monoclinic BiScO4 [P2/c], positive charge carriers (holes) | r²SCAN + SOC | thermoelectric power at 600 K and a carrier density of 1e+18 cm⁻³: 816 μV/K | thermoelectric power at 600 K and a carrier density of 1e+19 cm⁻³: 618 μV/K | thermoelectric power at 600 K and a carrier density of 1e+20 cm⁻³: 420 μV/K | thermoelectric power at 600 K and a carrier density of 1e+21 cm⁻³: 227 μV/K
rhombohedral YAlO3 [R-3c], positive charge carriers (holes) | r²SCAN + SOC | thermoelectric power at 600 K and a carrier density of 1e+18 cm⁻³: 734 μV/K | thermoelectric power at 600 K and a carrier density of 1e+19 cm⁻³: 536 μV/K | thermoelectric power at 600 K and a carrier density of 1e+20 cm⁻³: 345 μV/K | thermoelectric power at 600 K and a carrier density of 1e+21 cm⁻³: 190 μV/K
monoclinic YTaO4 [P2_1/c], mobile electrons | r²SCAN + SOC | thermoelectric power at 600 K and a carrier density of 1e+18 cm⁻³: -621 μV/K | thermoelectric power at 600 K and a carrier density of 1e+19 cm⁻³: -423 μV/K | thermoelectric power at 600 K and a carrier density of 1e+20 cm⁻³: -229 μV/K | thermoelectric power at 600 K and a carrier density of 1e+21 cm⁻³: -59 μV/K
Bi2GeS4 [R-3m], holes | HSE06 + SOC | thermoelectric power at 600 K and a carrier density of 1e+18 cm⁻³: 688 μV/K | thermoelectric power at 600 K and a carrier density of 1e+19 cm⁻³: 498 μV/K | thermoelectric power at 600 K and a carrier density of 1e+20 cm⁻³: 306 μV/K | thermoelectric power at 600 K and a carrier density of 1e+21 cm⁻³: 141 μV/K
monoclinic Ca5SeS4 [C2/m], mobile electrons | HSE06 + SOC | thermoelectric power at 600 K and a carrier density of 1e+18 cm⁻³: -584 μV/K | thermoelectric power at 600 K and a carrier density of 1e+19 cm⁻³: -387 μV/K | thermoelectric power at 600 K and a carrier density of 1e+20 cm⁻³: -198 μV/K | thermoelectric power at 600 K and a carrier density of 1e+21 cm⁻³: -62 μV/K
orthorhombic CsLuCdTe3 [Cmcm], mobile electrons | HSE06 + SOC | thermoelectric power at 600 K and a carrier density of 1e+18 cm⁻³: -556 μV/K | thermoelectric power at 600 K and a carrier density of 1e+19 cm⁻³: -359 μV/K | thermoelectric power at 600 K and a carrier density of 1e+20 cm⁻³: -172 μV/K | thermoelectric power at 600 K and a carrier density of 1e+21 cm⁻³: -50 μV/K
rhombohedral TiTa(PO4)3 [R3c], positive charge carriers (holes) | HSE06 + SOC (remark: The holes are so heavy that they may hop rather than move in bands, which the calculation assumes) | thermoelectric power at 600 K and a carrier density of 1e+18 cm⁻³: 782 μV/K | thermoelectric power at 600 K and a carrier density of 1e+19 cm⁻³: 584 μV/K | thermoelectric power at 600 K and a carrier density of 1e+20 cm⁻³: 385 μV/K | thermoelectric power at 600 K and a carrier density of 1e+21 cm⁻³: 189 μV/K
monoclinic InCl3 [C2/m], mobile electrons | r²SCAN + SOC | thermoelectric power at 600 K and a carrier density of 1e+18 cm⁻³: -517 μV/K | thermoelectric power at 600 K and a carrier density of 1e+19 cm⁻³: -322 μV/K | thermoelectric power at 600 K and a carrier density of 1e+20 cm⁻³: -153 μV/K | thermoelectric power at 600 K and a carrier density of 1e+21 cm⁻³: -81 μV/K
orthorhombic Na2GeO3 [Cmc2_1], mobile electrons | r²SCAN + SOC | thermoelectric power at 600 K and a carrier density of 1e+18 cm⁻³: -477 μV/K | thermoelectric power at 600 K and a carrier density of 1e+19 cm⁻³: -282 μV/K | thermoelectric power at 600 K and a carrier density of 1e+20 cm⁻³: -112 μV/K
monoclinic NaAlP2O7 [P2_1/c], positive charge carriers (holes) | HSE06 + SOC | thermoelectric power at 600 K and a carrier density of 1e+18 cm⁻³: 738 μV/K | thermoelectric power at 600 K and a carrier density of 1e+19 cm⁻³: 540 μV/K | thermoelectric power at 600 K and a carrier density of 1e+20 cm⁻³: 341 μV/K | thermoelectric power at 600 K and a carrier density of 1e+21 cm⁻³: 144 μV/K
orthorhombic Mg2SiO4 [Cmc2_1], mobile electrons | HSE06 + SOC | thermoelectric power at 600 K and a carrier density of 1e+18 cm⁻³: -459 μV/K | thermoelectric power at 600 K and a carrier density of 1e+19 cm⁻³: -265 μV/K | thermoelectric power at 600 K and a carrier density of 1e+20 cm⁻³: -101 μV/K
rhombohedral CdIn4As4S [R3m], positive charge carriers (holes) | HSE06 + SOC | thermoelectric power at 600 K and a carrier density of 1e+18 cm⁻³: 369 μV/K | thermoelectric power at 600 K and a carrier density of 1e+19 cm⁻³: 259 μV/K | thermoelectric power at 600 K and a carrier density of 1e+20 cm⁻³: 123 μV/K | thermoelectric power at 600 K and a carrier density of 1e+21 cm⁻³: 53 μV/K
monoclinic HfSe3 [P2_1/m], mobile electrons | r²SCAN + SOC (remark: The undoped crystal's own electrons and holes change the coefficient by 10 μV/K or more up to 10¹⁹ per cm³ at 600 K and up to 10²⁰ at 900 K, and the second set's often at heavier doping and lower temperature too. Those values hang on the gap, and on giving electrons and holes the same relaxation time. r2SCAN usually makes a gap too narrow. HSE06 gives these bands a gap of 0.79 eV) | thermoelectric power at 600 K and a carrier density of 1e+18 cm⁻³: -310 μV/K | thermoelectric power at 600 K and a carrier density of 1e+19 cm⁻³: -433 μV/K | thermoelectric power at 600 K and a carrier density of 1e+20 cm⁻³: -262 μV/K | thermoelectric power at 600 K and a carrier density of 1e+21 cm⁻³: -96 μV/K
tetragonal Cs2UO4 [I4/mmm], mobile electrons | r²SCAN + SOC (remark: The undoped crystal's own electrons and holes change the coefficient by 10 μV/K or more up to 10¹⁸ per cm³ at 900 K, and the second set's often at heavier doping and lower temperature too. Those values hang on the gap, and on giving electrons and holes the same relaxation time. r2SCAN usually makes a gap too narrow. HSE06 gives these bands a gap of 3.00 eV; The electrons are so heavy that they may hop rather than move in bands, which the calculation assumes) | thermoelectric power at 600 K and a carrier density of 1e+18 cm⁻³: -822 μV/K | thermoelectric power at 600 K and a carrier density of 1e+19 cm⁻³: -624 μV/K | thermoelectric power at 600 K and a carrier density of 1e+20 cm⁻³: -426 μV/K | thermoelectric power at 600 K and a carrier density of 1e+21 cm⁻³: -234 μV/K
Zr3Sn2S8 [C2/m], holes | r²SCAN + SOC (remark: The undoped crystal's own electrons and holes change the coefficient by 10 μV/K or more up to 10¹⁸ per cm³ at 600 K and up to 10¹⁹ at 900 K, and the second set's often at heavier doping and lower temperature too. Those values hang on the gap, and on giving electrons and holes the same relaxation time. r2SCAN usually makes a gap too narrow. HSE06 gives these bands a gap of 1.03 eV) | thermoelectric power at 600 K and a carrier density of 1e+18 cm⁻³: 574 μV/K | thermoelectric power at 600 K and a carrier density of 1e+19 cm⁻³: 399 μV/K | thermoelectric power at 600 K and a carrier density of 1e+20 cm⁻³: 211 μV/K | thermoelectric power at 600 K and a carrier density of 1e+21 cm⁻³: 78 μV/K
tetragonal CaPdBN [P4/nmm], mobile electrons | HSE06 + SOC | thermoelectric power at 600 K and a carrier density of 1e+18 cm⁻³: -28 μV/K | thermoelectric power at 600 K and a carrier density of 1e+19 cm⁻³: -40 μV/K | thermoelectric power at 600 K and a carrier density of 1e+20 cm⁻³: -110 μV/K | thermoelectric power at 600 K and a carrier density of 1e+21 cm⁻³: -78 μV/K
3R-MoSeS [R3m], positive charge carriers (holes) | r²SCAN + SOC (remark: The undoped crystal's own electrons and holes change the coefficient by 10 μV/K or more up to 10¹⁸ per cm³ at 900 K, and the second set's often at heavier doping and lower temperature too. Those values hang on the gap, and on giving electrons and holes the same relaxation time. r2SCAN usually makes a gap too narrow. HSE06 gives these bands a gap of 1.34 eV) | thermoelectric power at 600 K and a carrier density of 1e+18 cm⁻³: 560 μV/K | thermoelectric power at 600 K and a carrier density of 1e+19 cm⁻³: 363 μV/K | thermoelectric power at 600 K and a carrier density of 1e+20 cm⁻³: 177 μV/K | thermoelectric power at 600 K and a carrier density of 1e+21 cm⁻³: 55 μV/K
orthorhombic AgHfF5 [Immm], positive charge carriers (holes) | HSE06 + SOC | thermoelectric power at 600 K and a carrier density of 1e+18 cm⁻³: 807 μV/K | thermoelectric power at 600 K and a carrier density of 1e+19 cm⁻³: 608 μV/K | thermoelectric power at 600 K and a carrier density of 1e+20 cm⁻³: 410 μV/K | thermoelectric power at 600 K and a carrier density of 1e+21 cm⁻³: 210 μV/K
trigonal Mo3Te2Se2S2 [P3m1], mobile electrons | r²SCAN + SOC (remark: The undoped crystal's own electrons and holes change the coefficient by 10 μV/K or more up to 10²⁰ per cm³ at 300 K, up to 10²⁰ at 600 K and up to 10²⁰ at 900 K, and the second set's often at heavier doping and lower temperature too. Those values, of which some even have their sign reversed, hang on the overlap, and on giving electrons and holes the same relaxation time. r2SCAN can close a real gap. HSE06 gives these bands no gap) | thermoelectric power at 600 K and a carrier density of 1e+18 cm⁻³: 10 μV/K | thermoelectric power at 600 K and a carrier density of 1e+19 cm⁻³: 8 μV/K | thermoelectric power at 600 K and a carrier density of 1e+20 cm⁻³: -14 μV/K | thermoelectric power at 600 K and a carrier density of 1e+21 cm⁻³: -22 μV/K
rhombohedral Sc2(CN2)3 [R-3c], positive charge carriers (holes) | r²SCAN + SOC | thermoelectric power at 600 K and a carrier density of 1e+18 cm⁻³: 836 μV/K | thermoelectric power at 600 K and a carrier density of 1e+19 cm⁻³: 638 μV/K | thermoelectric power at 600 K and a carrier density of 1e+20 cm⁻³: 439 μV/K | thermoelectric power at 600 K and a carrier density of 1e+21 cm⁻³: 240 μV/K
ScPtBi [F-43m], holes | r²SCAN + SOC (remark: The undoped crystal's own electrons and holes change the coefficient by 10 μV/K or more up to 10¹⁹ per cm³ at 300 K, up to 10²⁰ at 600 K and up to 10²⁰ at 900 K, and the second set's often at heavier doping and lower temperature too. Those values, of which some even have their sign reversed, hang on the gap, and on giving electrons and holes the same relaxation time. HSE06 gives these bands no gap) | thermoelectric power at 600 K and a carrier density of 1e+18 cm⁻³: 5 μV/K | thermoelectric power at 600 K and a carrier density of 1e+19 cm⁻³: 42 μV/K | thermoelectric power at 600 K and a carrier density of 1e+20 cm⁻³: 123 μV/K | thermoelectric power at 600 K and a carrier density of 1e+21 cm⁻³: 50 μV/K
tetragonal Sr5Ge3 [I4/mcm], positive charge carriers (holes) | r²SCAN + SOC (remark: The undoped crystal's own electrons and holes change the coefficient by 10 μV/K or more up to 10²¹ per cm³ at 300 K, up to 10²¹ at 600 K and up to 10²¹ at 900 K, and the second set's often at heavier doping and lower temperature too. Those values, of which some even have their sign reversed, hang on the overlap, and on giving electrons and holes the same relaxation time. r2SCAN can close a real gap. HSE06 gives these bands no gap) | thermoelectric power at 600 K and a carrier density of 1e+18 cm⁻³: 8 μV/K | thermoelectric power at 600 K and a carrier density of 1e+19 cm⁻³: 8 μV/K | thermoelectric power at 600 K and a carrier density of 1e+20 cm⁻³: 12 μV/K | thermoelectric power at 600 K and a carrier density of 1e+21 cm⁻³: 21 μV/K
monoclinic Sn2GeF8 [C2/m], positive charge carriers (holes) | HSE06 + SOC | thermoelectric power at 600 K and a carrier density of 1e+18 cm⁻³: 786 μV/K | thermoelectric power at 600 K and a carrier density of 1e+19 cm⁻³: 588 μV/K | thermoelectric power at 600 K and a carrier density of 1e+20 cm⁻³: 390 μV/K | thermoelectric power at 600 K and a carrier density of 1e+21 cm⁻³: 190 μV/K
Rb2AgTaS4 [Fddd], holes | r²SCAN + SOC | thermoelectric power at 600 K and a carrier density of 1e+18 cm⁻³: 734 μV/K | thermoelectric power at 600 K and a carrier density of 1e+19 cm⁻³: 536 μV/K | thermoelectric power at 600 K and a carrier density of 1e+20 cm⁻³: 339 μV/K | thermoelectric power at 600 K and a carrier density of 1e+21 cm⁻³: 156 μV/K